silver ferrite (AgFeO2), (001) surface slab, ~10 Å thick, indexed on the ordered crystal's axes | optPBE-vdW | work function 4.59 eV
Pt3Yb (111) (Pm-3m), 7.0 Å thin film | DFT-HSE06 | work function 4.35 eV
AuMgBa, (101) surface slab, thickness t ≈ 12 Å (ordered-cell indices), Cu substitution at the outermost Au sites | DFT-PBEsol | work function 3.33 eV
Bi3Te4, sheet | optB88-vdW | work function 4.58 eV
TaMoSe4 (Pm), sheet, 3 layers | optPBE-vdW | work function 5.70 eV
NiCuAl (Cmcm), (001) surface, 3.8 Å film | DFT-r2SCAN | work function 4.73 eV
VZr2N2 (110) (C2/m), 8.2 Å thin film | DFT (LDA) | work function 2.45 eV
Zn4PtLa5 (110) (P4/mmm), 10.5 Å thin film | DFT-r2SCAN | work function 2.86 eV